Computed values

| crystal | symmetry | case | functional | remark | result |
|---|---|---|---|---|---|
| the fourth transition state in the aqueous cleavage of the Sn-O bond of Sn(OH)3-OGa(OH)2(H2O) (a cluster model of an oxide of In, Ga, Zn or Sn, such as IGZO or ITO) by H2O2 (keeping its O-O bond) | - | 3 further explicit waters, etchant at 1 mol/L, a path on which the metal first binds the new group; at this point: Sn-O breaks | ωB97M-V/SMD//B3LYP-D4 | - | IAO charge on the central Sn atom 1.96 e; intrinsic atomic orbital (IAO) charge of the departing oxygen -0.72 e |
| gaseous RuO(OH) | - | name: hydroxooxoruthenium | ωB97M-V//ωB97X-D3(BJ) | a ground state's spin is unsure | quartet–doublet electronic energy gap (E_Q − E_D) 0.35 eV |
| gaseous SnH3Cl | - | - | PBE0-D3(BJ) | - | molecular dipole moment 2.49 D; highest occupied molecular orbital (HOMO) energy -8.65 eV; computed E_gap (HOMO-LUMO) 7.62 eV; zero-point vibrational energy 55.9 kJ/mol; standard molar entropy at 298 K 276 J/(mol K); wavenumber of the strongest IR-active mode in the harmonic approximation 1972 cm^-1 |
| polar orthorhombic HfO2 (Pca2₁) with N on 3.12% of anion sites, charge-compensated by vacancies on 1.56% of O sites | - | stress: 0, cell: Hf32O61N2, polarization reversal path: lowest found without constraints, formula units switched: 32 | r²SCAN+rVV10 | not checked against measurements | ferroelectric switching barrier 53.1 meV per formula unit |
| Ti at the Σ3 (111)[1-10] symmetric tilt grain boundary in fcc Cu | - | one solute atom per 0.66 nm² | DFT-r2SCAN | only its sign was checked against measurements | change in ideal work of separation per segregant atom, Rice-Wang thermodynamic model, segregant at its most favourable site on either fracture surface (negative if embrittling) -0.05 eV; segregation-induced change in ideal work of fracture per unit area, solute at its most stable site on either fracture surface -0.01 J m-2 |
| gaseous Sb(vinyl)3 | - | name: trivinylantimony | binary-encounter-Bethe (BEB) theory on Hartree-Fock orbitals with an ωB97M-V threshold | not checked against measurements | total electron-impact ionization cross section at 70 eV 19.1 Å²; total electron-impact ionization cross section at 100 eV 18.2 Å²; total electron-impact ionization cross section at 200 eV 14.0 Å²; total electron-impact ionization cross section at 500 eV 8.02 Å²; total electron-impact ionization cross section at 1000 eV 4.81 Å² |
| wurtzite CdS | P63mc | Si on S's site | DFT-HSE06 | - | transition level (4+/2+) above E_v 0.72 eV; transition level (4+/2+) below E_c 1.51 eV; transition level (2+/0) above E_v 1.20 eV; transition level (2+/0) below E_c 1.02 eV; acceptor ionization energy (0/-) 1.58 eV; acceptor level (0/-) below E_c 0.64 eV |
| β-silicon nitride | P63/m | carbon on the silicon site (C_Si), charge -3, spin 1/2, about C1 symmetry, nucleus: N with 3 Si at 1.66 to 1.89 Å, 2.51 Å from the atom with the most spin | DFT-HSE06 | this charge is never the stable one | local p-channel spin population (PAW-sphere projection) 0.021 electrons |